DFT results

Crystal	Space group	System	Method	Remark	Result
MgYRh2Sn2	P-3m1	on the lattice of MgYRh2Ge2	MACE-MPA-0 (machine-learned potential)	-	bulk modulus 172 GPa
Li10P2S12Sn	No. 105	-	HSE06	-	volume 19.8 Å³/atom
AsAuSr	No. 194	-	r²SCAN	-	volume 24.8 Å³/atom
Au5Ag4Sn	P3m1	-	r²SCAN	-	density of states within about 0.2 eV of the Fermi level 0.263 states/eV per atom
Sn8GePb7	P-4	-2.4% biaxial strain in the (110) plane, other dimensions held	r²SCAN	-	mean distance to the nearest neighbour 2.804 Å; shortest distance from Pb to its first shell of neighbours 2.733 Å; longest distance from Pb to its first shell of neighbours 2.936 Å
Na2MnI6	Fm-3m	-	HSEsol	-	computed band gap 0.00 eV
ordered Zr3Mo0.5W0.5N6	No. 8	-	r²SCAN	-	lattice constant a 10.93 Å; lattice constant b 8.589 Å; lattice constant c 5.320 Å; density 6.620 g/cm³; mean distance to the nearest neighbour 1.984 Å; β of the conventional cell 90.11 °
Ag3Co2Cu2	No. 12	-	PBEsol	-	net magnetic moment 0.46 μB/atom
CsCl-type SrTe	-	external pressure of 1 GPa	r²SCAN	-	volume 33.2 Å³/atom
AlCoRuTi	No. 47	-	HSE06	-	lowest optical phonon at the zone centre (negative if imaginary) 220.8 cm⁻¹
Ca2Cu	No. 62	-	r²SCAN	-	density 2.751 g/cm³; mean distance to the nearest neighbour 3.035 Å; lattice constant a 8.203 Å; lattice constant b 4.093 Å; lattice constant c 10.34 Å; mean distance from the Cu site to its 10 nearest neighbours 3.310 Å
GeMo2Se6	No. 12	keeping the Mo2PtSe6 lattice	r2SCAN+rVV10	-	density of states within about 0.2 eV of the Fermi level 0.259 states/eV per atom
CaO6SeZr	No. 149	-	r²SCAN	-	density 4.371 g/cm³; mean distance to the nearest neighbour 1.908 Å; lattice constant a 5.219 Å; lattice constant c 4.932 Å; mean distance from the Se site to its 6 nearest neighbours 1.810 Å
CrCu3	No. 59	-	LDA	-	net magnetic moment 0.00 μB/atom
Al4SnSb2Se	I-42m	on the lattice of Ga4SnSb2Se	HSE06	-	computed smallest direct gap 1.573 eV; hole mass (harmonic mean over directions) 0.299 m_e
AgCo2Mo4Ni	No. 25	-	SevenNet-0 (machine-learned potential)	-	volume 14.0 Å³/atom
ordered La2GeS0.5Se0.5	No. 74	Imma configuration, 62% heteroatomic pairs	PBEsol	-	shear modulus (Hill average) 34.60 GPa; Young's modulus (Hill average) 88.77 GPa; highest zone-centre vibration of the computed cell 211.2 cm⁻¹; energy relative to the P2/m order -17.88 meV/atom; Poisson's ratio (Hill average) 0.283; longitudinal speed of sound in a polycrystal 4.336 km/s
InSbSe4	P-1	-	PBEsol	-	density of states within about 0.4 eV of the Fermi level 0.358 states/eV per atom
ordered In0.5Ga0.375Al0.125As	No. 115	uniaxial strain ∥ [110]: +1.5%	MACE-MPA-0 (machine-learned potential)	-	energy relative to the unstrained cell 0.735 meV/atom; uniaxial stress, positive in tension 0.605 GPa
InNi3	No. 221	-	PBEsol	-	net magnetic moment 0.17 μB/atom
C4H12F2CuN20	P4nc	-	rVV10	-	formation energy -0.11 eV/atom
C2H6N10S2	No. 2	-	PET-OMat-S+D3(BJ) (machine-learned potential)	without LO-TO splitting	highest zone-center phonon frequency 2979 cm-1
AgAsCu2Se4	No. 121	-	PBEsol	without LO-TO splitting	highest zone-center phonon frequency 233 cm-1
CrCuTe2	No. 166	external pressure of 2 GPa	PBEsol	-	volume 24.9 Å³/atom